DFT results

| compound | space group | system | theory | result |
|---|---|---|---|---|
| CrCsSe2 | R-3m | (11-20) facet, 9.6 Å film | DFT-r2SCAN | average nearest-neighbour interatomic distance 2.751 Å; distance between the top and bottom atomic planes of the slab 9.325 Å; shortest interatomic contact 2.408 Å |
| AuNiPd2 | P4/mmm | (110) facet, 5.9 Å film | DFT-r2SCAN | average nearest-neighbour interatomic distance 2.599 Å; distance between the top and bottom atomic planes of the slab 4.119 Å; shortest interatomic contact 2.479 Å |
| InBa2 | Pnma | (100) facet, 15.7 Å film | DFT-r2SCAN | average nearest-neighbour interatomic distance 3.614 Å; distance between the top and bottom atomic planes of the slab 15.66 Å; shortest interatomic contact 3.540 Å |
| InRh2Ba | - | slab model of the (10-10) surface, about 12 Å thick (on the ordered crystal's own axes), with Co for the outermost Rh | DFT-PBEsol | average nearest-neighbour interatomic distance 2.590 Å; out-of-plane distance between the outermost atoms 10.03 Å; substituent–host nearest-neighbor distance in the film 2.311 Å |
| Au9Mg2 | C2/m | (001) facet, 18.7 Å film | DFT-r2SCAN | average nearest-neighbour interatomic distance 2.830 Å; distance between the top and bottom atomic planes of the slab 17.82 Å; shortest interatomic contact 2.729 Å |
| IrMg2Ca | Cmcm | (010) facet, 10.2 Å film | DFT-r2SCAN | average nearest-neighbour interatomic distance 2.748 Å; distance between the top and bottom atomic planes of the slab 9.017 Å; shortest interatomic contact 2.663 Å |
| CuMgCa | P4/nmm | (100) facet, 4.2 Å film | DFT-r2SCAN | average nearest-neighbour interatomic distance 2.721 Å; distance between the top and bottom atomic planes of the slab 2.580 Å; shortest interatomic contact 2.641 Å |
| Al5Rh6Ti | Cmmm | (010) facet, 19.0 Å film | DFT-r2SCAN | average nearest-neighbour interatomic distance 2.549 Å; distance between the top and bottom atomic planes of the slab 17.12 Å; shortest interatomic contact 2.470 Å |
| Sn3PdLa3Ge2 | P-62m | (10-10) facet, 6.6 Å film | DFT-r2SCAN | average nearest-neighbour interatomic distance 2.883 Å; distance between the top and bottom atomic planes of the slab 5.101 Å; shortest interatomic contact 2.736 Å |
| Pd3MgP | P21/m | (010) facet, 7.8 Å film | DFT-r2SCAN | average nearest-neighbour interatomic distance 2.377 Å; distance between the top and bottom atomic planes of the slab 6.218 Å; shortest interatomic contact 2.278 Å |
| CrV3Se8 | R-3m | 2D sheet, 2 layers | r²SCAN+rVV10 | average nearest-neighbour interatomic distance 2.490 Å; out-of-plane distance between the outermost atoms 9.322 Å; average layer-to-layer distance 6.260 Å |
| Ti2Rh4Ni2B | I4/mmm | (101) surface, 8.8 Å film | DFT-r2SCAN | average nearest-neighbour interatomic distance 2.110 Å; distance between the top and bottom atomic planes of the slab 6.682 Å; shortest interatomic contact 1.907 Å |
| SnSi3CGe3 | Amm2 | (010) facet, 16.5 Å film | DFT-PBEsol | average nearest-neighbour interatomic distance 2.222 Å; distance between the top and bottom atomic planes of the slab 16.92 Å; shortest interatomic contact 1.907 Å |
| Pd2CrO6 | C2/m | 2D sheet, 1 layer | r²SCAN+rVV10 | average nearest-neighbour interatomic distance 1.957 Å; out-of-plane distance between the outermost atoms 1.990 Å; lattice constant a 2.969 Å; unit-cell edge length b 15.57 Å |
| ordered Mg0.25Hg0.75S0.75Se0.25 | R3m | (11-20) facet, 4.2 Å film | DFT-r2SCAN | average nearest-neighbour interatomic distance 2.452 Å; distance between the top and bottom atomic planes of the slab 2.827 Å; shortest interatomic contact 2.369 Å |
| PdSrSb | P63/mmc | (11-20) facet, 9.0 Å film | DFT-r2SCAN | average nearest-neighbour interatomic distance 2.794 Å; distance between the top and bottom atomic planes of the slab 7.221 Å; shortest interatomic contact 2.574 Å |